DFT results

We ran r2SCAN+rVV10 on orthorhombic ordered Mg<sub>0.5</sub>Zn<sub>1.5</sub>Ga (space group Immm, No. 71) and found that its volume is 17 Å^3/atom.
We ran r2SCAN+rVV10 on lithium aluminum selenide (space group Pna2$_1$) and found that its volume is 23 Å^3/atom.